First-principles data

compound & symmetry & system & theory & remark & d(O–As) to the closest As atom [Å] & d(O–Ga) to the closest Ga atom [Å] & interatomic distance r_O–Ga (2nd nearest Ga) [Å] & interatomic distance r_O–As (2nd nearest As) [Å] & interatomic distance r(O–Ga) to the 3rd closest Ga atom [Å] \\
\hline
zinc-blende GaAs & F-43m & interstitial O, neutral & DFT (r2SCAN) & its structure depends on the supercell's size & 1.76 & 1.84 & 2.90 & 2.92 & 3.20 \\